crystal, symmetry, system, method, remark, result
"hydroxylated anatase TiO2(001), with 4.7 terminal OH per nm²", -, "etch step *Ti + *OH + HCl(g) + H2O(g) → *Ti-Cl + H2O(g) + H2O(g) (HCl turning OH into H2O, with H2O as the proton's relay), periodic surface cell, 1.28 nm² in area", r2SCAN+rVV10, not checked against measurements; a barrierless path may exist; a higher saddle may lie on the way; the saddle covers only a later part of the step, "E_a from the initial state of the path 0.12 eV; ΔE_TS (relative to the separated reactants) -1.14 eV; highest overall barrier between any state and a later state, with the desorption step counted 1.55 eV"
BF3(ads) → BF2(ads) + F(ads) on the Ir(211) surface, -, -, harmonic transition-state theory on r2SCAN+rVV10//rev-vdW-DF2, the same calculation in rev-vdW-DF2 missed its lab check on barriers, "decadic logarithm of the forward rate coefficient in s⁻¹ at 200 °C 8.9; decadic logarithm of the forward rate coefficient in s⁻¹ at 300 °C 9.3; decadic logarithm of the forward rate coefficient in s⁻¹ at 400 °C 9.7; log₁₀(k_−1/s⁻¹), reverse step, per site with θ = 1 for each reacting adsorbate, T = 300 °C 9.2; log₁₀ of the surface reaction probability per collision from the gas phase at 300 °C -2.2"
a-Si4O5N2, -, "one CO2 molecule, at the migration bottleneck of one glass model, inside a ring with 6 Si, 1 N and 5 O members, centred 1.97 Å from the nearest atom before gas insertion, tightest contact 2.43 Å from guest C to host O", r2SCAN on r2SCAN+rVV10 geometries, "not checked against measurements; a learned potential made the glass; for the intact gas, which may also react with the glass", "percolation barrier for permeation through the glass, measured from the free gas 1.81 eV; migration energy E_m (deepest site to the peak of the lowest-barrier path across the glass) 1.99 eV"
hexagonal InLuPt, "P-62m, hexagonal", DFT-r2SCAN optimised crystal structure, LAK, -, "product of bulk resistivity and electron mean free path for current along a, with constant mean free path 21.5 ×10⁻¹⁶ Ω m²; ρλ along the c axis at constant λ 9.12 ×10⁻¹⁶ Ω m²; resistivity scaling figure of merit ρλ (constant-λ approximation, from orientation-averaged σ) 14.8 ×10⁻¹⁶ Ω m²"
gaseous MoF2Cl4, -, name: tetrachlorodifluoromolybdenum, binary-encounter-Bethe (BEB) theory on Hartree-Fock orbitals with an ωB97M-V threshold, not checked against measurements; Hartree-Fock's electronic state may differ from DFT's, peak value of the total electron ionisation cross-section Q_ion 16.4 Å²; position of the maximum in the electron ionisation cross-section 83 eV
cubic silicon (Si), "Fd-3m, cubic", "cleavage along the (211) plane, one atomic layer split between the two cleavage faces", r2SCAN meta-GGA, "this cut was chosen for its relaxed work, and a flat one may break fewer bonds; on a k-mesh that may miss the band edges", computed E_g (rigid opening δ = 0.15 Å) 0.81 eV; computed E_g (rigid opening δ = 0.3 Å) 0.74 eV; computed E_g (rigid opening δ = 0.45 Å) 0.66 eV; computed E_g (rigid opening δ = 0.6 Å) 0.56 eV; computed E_g (rigid opening δ = 0.69 Å) 0.48 eV; computed E_g (rigid opening δ = 0.8 Å) 0.39 eV
gaseous SnMe, -, name: methyltin, ωB97X-D3(BJ), -, Sn partial atomic charge (Hirshfeld) 0.18 e; methyl ligand charge (Hirshfeld) -0.18 e; Hirshfeld spin population on the Sn atom 0.93; Hirshfeld-partitioned spin population of the methyl fragment 0.07
gas-phase protolysis TiCpCl3 + CH3OH → Ti(CH3O)CpCl2 + HCl, -, -, r2SCAN-D4//ωB97X-D3(BJ), the same calculation in ωB97M-V missed its lab check on transition metals' reaction enthalpies, heat of reaction ΔH at 298 K -1.9 kJ/mol
gas-phase dissociative ionization e⁻ + 4-FC6H4NH2 → C6H4F (SMILES Fc1cc[c]cc1) + NH2⁺ + 2 e⁻, -, parent molecule: 4-fluoroaniline, r2SCAN-D4//ωB97X-D3(BJ), -, 0 K thermochemical limit for the reaction 15.24 eV
non-crystalline In-Ga oxide of metal composition In:Ga = 1:5, -, "Ga atom (bonded to 4 O; 2.92 Å from the defect) at an O vacancy holding one H (charge +1; as H on metal; the missing O was bonded to 3 Ga; nearest metals Ga at 2.0 Å, Ga at 2.2 Å, Ga at 2.7 Å, Ga at 3.0 Å and Ga at 3.3 Å)", HSE06 on r2SCAN geometries, such values missed their lab check; a learned potential made the glass; includes a lasting rearrangement of the glass, ⁷¹Ga C_Q 15.7 MHz
trigonal Al2Ge2Y, "P-3m1, trigonal", DFT-r2SCAN optimised crystal structure, LAK + Boltzmann transport with a constant mean free path, not checked against measurements, "orbital magnetoresistance with the field perpendicular to the current (three-axis average, field × mean free path = 100 T nm) 0.58 %; orbital magnetoresistance with the field perpendicular to the current (three-axis average, field × mean free path = 1000 T nm) 25 %; three-axis-averaged longitudinal orbital magnetoresistance at Bλ = 100 T·nm 0.57 %; three-axis-averaged longitudinal orbital magnetoresistance at Bλ = 1000 T·nm 27 %"
HfZrO4, Pc, "C on O's site next to interstitial H, polar orthorhombic phase, Hf and Zr in alternate (001) planes, charge +1, at a 3-fold site of O, C1 symmetry, local vibrational mode: the highest of 4, mainly a stretch of C-H", r2SCAN meta-GGA, the structure may be metastable in r2SCAN, proportion of the vibrational mode's kinetic energy localised on the hydrogen of the defect 0.93; proportion of the vibrational mode's kinetic energy localised on the carbon of the defect 0.07